{"formula": "AuBi₁₅Lu₁₆O₄₈", "sg": "P1", "xc": "r2SCAN", "E_form [eV atom⁻¹]": -2.5}
{"formula": "In₃Na₃O₈Pt", "sg": "C2/m", "xc": "NEVPT2", "position of the Cr³⁺ ⁴T_2 absorption band [eV]": 2.219, "position of the Cr³⁺ ⁴T_1(⁴F) absorption band [eV]": 3.27}
{"formula": "ordered Cd₀.₅Zn₀.₅S", "sg": "I4̄2d", "xc": "r2SCAN", "bulk elastic modulus [GPa]": 69}
{"formula": "diopside (CaMgO₆Si₂)", "xc": "DD-RSH-CAM", "bandgap calculated with the DD-RSH-CAM functional [eV]": 9.26}
{"formula": "MgZn7Se8", "sg": "F-43m", "case": "Si on Zn's site", "xc": "the study of a defect in HSE06 (with r2SCAN's lattice and size correction)", "donor level below the CBM (HSE06) [eV]": 0.68, "distance of the deepest charge transition level from the closer band edge, calculated with HSE06 [eV]": 0.68}
{"formula": "V2FeGe", "sg": "Ama2", "case": "(100) surface", "xc": "r2SCAN", "specific surface energy [J m-2]": 2.2}
{"formula": "ordered AgGa₀.₁₂₅Al₀.₈₇₅S₂", "sg": "I4̄", "xc": "r2SCAN", "E_form [eV atom⁻¹]": -0.9}
{"formula": "Al₂SSi", "sg": "I4̄2d", "xc": "HSE06+D3", "calculated energy band gap [eV]": 1.7}